1. a free-standing (-111) film of 2 cation layers cut from monoclinic (P21/c) ZrO2, with 4 H2O taken up on each face per 44 Å² cell: one-shot HSE06 on r2SCAN+rVV10 orbitals and geometries (remark: not checked against measurements) ΔE vs. bulk m-phase (P21/c) and free H$_2$O at 0 K -201.7 meV per cation
2. gaseous SeF3, name: selenium trifluoride: PBE0-D3(BJ)//ωB97X-D3(BJ) (remark: not checked against measurements) vertical ionisation energy (VIE) 11.24 eV, IP_ad 8.86 eV, EA_v 2.49 eV, negative-ion vertical detachment energy 3.38 eV
3. initially bare amorphous InGaZnO$_4$ surface after substitution of 2 Br for each of 0.9 O atoms per nm², reaction O(surface) + 2 HBr(g) → 2 Br(surface) + H2O(g), A = 1.16 nm² per surface cell: HSE06//r2SCAN+rVV10 (remark: not checked against measurements; one patch of a glass that a learned potential made) cumulative average reaction energy up to this coverage, starting from zero -3.17 eV
4. OH-terminated amorphous HfO$_2$ (6.7 OH nm⁻²), reaction benzaldehyde → benzaldehyde* (bound by its C and its O), 1.19 nm² surface unit cell, gas-phase pressure of 10 Pa: transition-state theory on ωB97M-V//r2SCAN+rVV10 (remark: r2SCAN+rVV10 missed its lab check on sticking probabilities; one patch of a glass that a learned potential made) Arrhenius activation energy for reaction from the adsorbed state (250 °C) 0.64 eV, log10 of the first-order rate constant for reaction of the adsorbed species, in s⁻¹, at 250 °C 6.1, log10 of the back-reaction rate constant in s⁻¹ at 250 °C 11.9, log10 of the one-way (forward) rate per site in s⁻¹ at 250 °C, with no reverse reaction 4.3
5. indium zinc oxide (amorphous, 1 In per 3 Zn), Zn atom (neighbours O at 1.93, 1.93 and 2.03 Å; H at 1.60 Å; nearest metal Zn at 2.62 Å; 1.6 Å from the defect) at an O vacancy holding one H (charge +1; as H on metal; the missing O was bonded to 2 In and 2 Zn; nearest metals Zn at 1.8 Å, Zn at 2.3 Å, In at 2.5 Å, In at 2.6 Å and Zn at 2.8 Å): HSE06 on r2SCAN geometries (remark: such values missed their lab check; a learned potential made the glass) ⁶⁷Zn NQCC (C_Q) 15.8 MHz, quadrupole asymmetry parameter η 0.84
6. zinc- and hafnium-codoped wurtzite AlN, with 8.33% and 8.33% of cation sites occupied, respectively, (0001) film, +3% biaxial strain, one Al$_{40}$Zn$_4$Hf$_4$N$_{48}$ SQS: LDA (remark: not checked against measurements) longitudinal sound velocity v$_{33}$^D 8.20 km s⁻¹
7. free-standing (01-11) film of 6 cation layers cut from hexagonal (P-3m1) La2O3, indexed on a 3.9 × 3.9 × 6.1 Å cell, 2×1 cell, with 3 × (O replaced by NH) on each face per 55 Å² cell: r2SCAN+rVV10 (remark: not checked against measurements) cation layer 1–2 spacing change vs. bulk (layer 1 at surface, avg. of both sides) -1.3 %, cation layer 2–3 spacing change vs. bulk (layer 1 at surface, avg. of both sides) 0.2 %, cation layer 3–4 spacing change vs. bulk (layer 1 at surface, avg. of both sides) -0.2 %
8. PtAl intermetallic (P2$_1$3, #198), suspended 0.59 nm diameter [111]-oriented nanowire, 16 atoms per unit cell, composition Al$_8$Pt$_8$, T = 300 K, transport along the wire axis: PBEsol + non-self-consistent spin-orbit coupling on rescaled r2SCAN geometries (remark: not checked against measurements; partly reconstructed from the ideal cut) ballistic conductance at -0.2 eV relative to the Fermi level 1.10 G₀, ballistic conductance at -0.1 eV relative to the Fermi level 1.02 G₀, ballistic conductance at +0.1 eV relative to the Fermi level 1.21 G₀, ballistic conductance at +0.2 eV relative to the Fermi level 2.08 G₀